Simulation summary

| crystal | symmetry | case | functional | ionization energy [eV] |
|---|---|---|---|---|
| Sc2CrH6 | Fm-3m | (111) surface, 11.2 Å film | HSE | 3.5 |